zinc-blende InP [F-43m], Pt replacing In, net spin 3 μB at charge 0 and 2 μB at charge -1 / DFT (r2SCAN) (remark: the spin is unsure; such values missed their lab check) / reorganisation energy λ for q = 0, starting at the q = -1 equilibrium geometry 0.17 eV / HR factor, q = 0, starting at the q = -1 geometry 13 / effective harmonic phonon energy of the q = 0 potential energy curve in the 0/-1 configuration coordinate diagram 11 meV / reorganisation energy λ for q = -1, starting at the q = 0 equilibrium geometry 0.16 eV / HR factor, q = -1, starting at the q = 0 geometry 13 / effective harmonic phonon energy of the q = -1 potential energy curve in the 0/-1 configuration coordinate diagram 11 meV
low quartz (SiO2), P replacing Si complexed with P replacing Si, net spin 1 μB at charge +1 and 0 μB at charge 0 / HISS (remark: one charge is never the lowest (negative U); such values missed their lab check) / reorganisation energy λ for q = +1, starting at the q = 0 equilibrium geometry 2.19 eV / reorganisation energy λ for q = 0, starting at the q = +1 equilibrium geometry 2.69 eV